DFT (r2SCAN) run on 3C-SiC(001)–TiB2 interface finished: interface energy = 2.21 J/m²